## orthorhombic Zn₄SnSe₅ (space group Imm2), -0.5% (001) biaxial strain
r2SCAN results
longest distance from Zn to its first shell of neighbours: 2.579 Å
strain normal to the (001) plane: 0.701 %

## orthorhombic ZnSrO₂ (space group Pnma), at a pressure of 12 GPa
HSE06 results
longest distance from Zn to its first shell of neighbours: 2.119 Å
change in volume: -11.49 %

## orthorhombic ZnNiRuY₂ (space group Imm2), -1% (001) biaxial strain
r2SCAN results
longest distance from Zn to its first shell of neighbours: 2.610 Å
strain normal to the (001) plane: 0.962 %

## orthorhombic ZnBeSeTe (space group Pmm2), uniaxially strained by +0.5% along [001]
r2SCAN results
longest distance from Zn to its first shell of neighbours: 2.597 Å
mean transverse strain: -0.162 %

## monoclinic ordered Sr₀.₅Ca₀.₅YAu₂Zn₂ (space group C2/m), +1.2% (001) biaxial strain
r2SCAN results
longest distance from Zn to its first shell of neighbours: 2.627 Å
strain normal to the (001) plane: -1.125 %

## orthorhombic Zn₂CdCaS₄ (space group Amm2), uniaxially strained by +1.5% along [100]
r2SCAN results
longest distance from Zn to its first shell of neighbours: 2.407 Å
mean transverse strain: -0.462 %

## monoclinic ZnN₆ (space group P2₁/c), -1% (001) biaxial strain
r2SCAN+D3(BJ) results
longest distance from Zn to its first shell of neighbours: 2.034 Å
strain normal to the (001) plane: 1.116 %

## α-V₂Zn₂O₇ (space group C2/c), uniaxially strained by -1.5% along [001]
r2SCAN results
longest distance from Zn to its first shell of neighbours: 2.079 Å
mean transverse strain: 0.471 %